Simulation summary

unsupported 6-cation-layer Hf0.5Zr0.5O2 (001) slab cleaved from the monoclinic P21/c phase, interleaved Hf and Zr planes, top and bottom surfaces each with 4 H2O adsorbed per 27 Å² cell
functional: r²SCAN on r²SCAN+rVV10 geometries
remark: not checked against measurements; some molecules are loosely bound and turn easily; sensitive to the arrangement of H
absolute vacuum-level difference between the two surfaces: 0.17 eV